Calculated properties

r2SCAN predicts that iridium(IV) sulfide (space group #62) (at 300 K) has a frequency at 50% cumulative lattice thermal conductivity of 79 cm^-1 and a frequency at 90% cumulative lattice thermal conductivity of 140 cm^-1.